Simulation summary

[r2SCAN] Mg3NiTi4O12 [R-3]: mass per unit volume = 4.20 g/cc, energy relative to competing phases = 0 meV per atom, E_coh per atom = 6.18 eV per atom
[the study of doping limits (r2SCAN+rVV10, against HSE06's band edges)] LiAgF4 [No. 15]: p-type pinning level E_pin − E_VBM = 0.43 eV, n-type doping limit (E_CBM − EF) = -0.25 eV
[r2SCAN] Nb3Ga2B4 [No. 71]: mass per unit volume = 7.42 g/cc, energy relative to competing phases = 52 meV per atom, E_coh per atom = 6.13 eV per atom, electronic DOS g(EF) = 0.27 per eV per atom
[r2SCAN] A15 Nb3In, (110) surface: E_surf = 2.08 J m-2
[r2SCAN] Mn2Co8Ir10B [No. 160]: shear modulus of elasticity = 136 GPa, elastic modulus = 345 GPa
[r2SCAN+rVV10] CdAlBS4 [I-4]: volume per atom = 20.2 A^3/atom
[r2SCAN+U] Ni16AlSi7O32 [No. 8] (remark: the magnetic order is undecided): largest atomic magnetic moment = 1.72 μB, magnetization = 0.02 T, energetic preference for ferromagnetism over the lowest-lying alternative ordering = -6 meV per magnetic atom
[HSE06] Ca2LaGa3ZrSi2O14 [No. 5]: volume per atom = 12.8 A^3/atom
[PBEsol] LiRh5In4 [No. 12]: formation energy per atom = -0.43 eV per atom
[r2SCAN] Ni5PtN2 [No. 65] (remark: the magnetic order is undecided): magnetic moment per atom = 0.07 Bohr magnetons per atom
[r2SCAN+rVV10] Tc3Ge2As [No. 19]: magnetic moment per atom = 0.00 Bohr magnetons per atom
[r2SCAN] Nb8N9 [I-4m2]: volume per atom = 10.7 A^3/atom
[r2SCAN+rVV10] In8Te [No. 164]: shear modulus of elasticity = 15 GPa, elastic modulus = 40 GPa
[r2SCAN] SrO [No. 194]: mass per unit volume = 5.09 g/cc, energy relative to competing phases = 91 meV per atom, E_coh per atom = 5.20 eV per atom; vs measured: SrO (Fm-3m): density = 4.9 g/cm³, cohesive energy = 1002 kJ/mol (atomization energy of the solid, per formula unit)
[r2SCAN] Ag2O(SO4)2 [No. 109]: magnetic moment per atom = 0.00 Bohr magnetons per atom
[r2SCAN+rVV10] Al3AsP2 [Cmc21]: volume per atom = 21.1 A^3/atom
[r2SCAN+rVV10] AgAl3Sb2Te2 [No. 115]: volume per atom = 29.8 A^3/atom
[r2SCAN] Ru2B [P63/mmc], (10-11) surface: work function Φ = 5.00 eV
[r2SCAN] GaTaF6 [No. 206]: shear modulus of elasticity = 8 GPa, elastic modulus = 21 GPa
[RPBE] τ-MnAl [P4/mmm], (001) surface, slab: large: DFT-RPBE adsorption energy E_ads of H = -0.43 eV, DFT-RPBE adsorption energy E_ads of N = -1.15 eV, DFT-RPBE ΔΔE_ads(H − N) = 0.72 eV
[r2SCAN+rVV10] Cd3AsTe2 [No. 36], (110) surface: E_surf = 0.31 J m-2
[r2SCAN] Ta3Re2 [No. 139]: mass per unit volume = 18.42 g/cc, E_coh per atom = 8.16 eV per atom, electronic DOS g(EF) = 0.238 per eV per atom
[r2SCAN+rVV10] GdBi30CrSe40S8 [No. 1] (remark: the magnetic order is undecided): largest atomic magnetic moment = 6.98 μB, magnetization = 0.05 T, energetic preference for ferromagnetism over the lowest-lying alternative ordering = 0.0 meV per magnetic atom
[r2SCAN+rVV10] NaCaMgHfCo3Si3 [P4/nmm] (remark: the magnetic order is undecided): largest atomic magnetic moment = 0.19 μB, magnetization = 0.01 T, magnitude of the spin polarisation of the Fermi-level density of states = 0.00 %, energetic preference for ferromagnetism over the lowest-lying alternative ordering = 0.0 meV per magnetic atom
[r2SCAN] Ta3Sb5O16 [No. 2]: mass per unit volume = 7.21 g/cc, E_coh per atom = 5.57 eV per atom
[r2SCAN+rVV10] Bi31MoAs16S32 [No. 6]: formation energy per atom = -0.29 eV per atom
[an estimate of Ce³⁺'s light (r2SCAN+U ΔSCF and a learned potential's force constants)] La2OCl4 [No. 11]: predicted Stokes shift ΔS of the Ce³⁺ activator = 0.43 eV, estimated spectral width of each of the two luminescence bands of trivalent cerium at 300 K = 261 meV
[r2SCAN] PdSbTe [No. 198]: mass per unit volume = 8.18 g/cc, energy relative to competing phases = -34 meV per atom, E_coh per atom = 3.35 eV per atom, electronic DOS g(EF) = 0.44 per eV per atom
[r2SCAN+rVV10] MgIn10Se10S6 [No. 10]: hydrogenic donor ionization energy ED = 5.9 meV, aB* of a hydrogen-like donor = 79.0 Å, static dielectric constant for point-charge screening = 15.4
[r2SCAN] Pt2CuAl [No. 123], (101) surface: work function Φ = 4.69 eV
[r2SCAN+rVV10] Na2Al2SnAs4 [No. 113]: magnetic moment per atom = 0.00 Bohr magnetons per atom
[r2SCAN] YV7O19 [P63mc]: mass per unit volume = 2.28 g/cc, energy relative to competing phases = 49 meV per atom, E_coh per atom = 5.97 eV per atom